{"formula": "3C-SiC", "case": "B–B defect pair (BSi–BSi), 3C polytype, charge -1, spin 1/2, about Cs symmetry, nucleus: C with 1 B at 1.65 Å and 3 Si at 1.90 to 1.91 Å, 3.14 Å from the atom with the most spin, mean of 2 alike", "xc": "PBEsol on HSE06 geometries", "isotropic ¹³C hyperfine coupling constant [MHz]": 6.97, "¹³C anisotropic hyperfine parameter b (A∥ = a + 2b) [MHz]": 3.40, "Voronoi atomic spin population ρ [electrons]": 0.031}
{"formula": "C", "sg": "Fd-3m", "case": "Mg on C's site next to a vacancy of C, charge -2, spin 1, about D3d symmetry, nucleus: C with 3 C at 1.50 Å and 1 Mg at 2.07 Å, with the most spin, mean of 6 alike", "xc": "DD-PBE0 on HSE06 geometries", "isotropic ¹³C hyperfine coupling constant [MHz]": 45.4, "¹³C anisotropic hyperfine parameter b (A∥ = a + 2b) [MHz]": 14.3, "Voronoi atomic spin population ρ [electrons]": 0.247}